formula	functional	breaking Ru-H bond distance at the TS [Å]	H···H distance in the TS, forming bond [Å]	modulus of the imaginary harmonic frequency of the transition structure on a rigid slab [cm^-1]	q_Bader(ads) at the TS [e]	zero-point energy correction to the forward activation energy [eV]
reaction of adsorbed RuH with adsorbed H to give adsorbed Ru and adsorbed H2 on the (0001) surface of ruthenium	rev-vdW-DF2	2.98	1.13	703	-0.17	-0.06